Calculated properties

crystal  space group  system  theory  remark  isotropic HFCC of ²⁹Si [MHz]  ²⁹Si anisotropic HFCC A_aniso (A∥ = A_iso + 2A_aniso) [MHz]
diamond cubic Si  Fd-3m  Au on Si's site, charge +1, spin 1, about Cs symmetry, nucleus: Si with 4 Si at 2.34 to 2.37 Å, 3.92 Å from the atom with the most spin  r²SCAN on HSE06 geometries  the ground state is unsure; the isotropic part lacks core polarization  -7.01  -1.96
4H-CSi  P63mc  Al–vacancy complex (Al(Si)–V(C)), 4H polytype, charge 0, spin 1/2, on the hexagonal site of C and the quasi-cubic site of Si, about Cs symmetry, nucleus: Si with 4 C at 1.88 to 1.89 Å, 3.04 Å from the atom with the most spin, mean of 2 alike  PBEsol on HSE06 geometries  the isotropic part lacks core polarization  -22.0  -1.75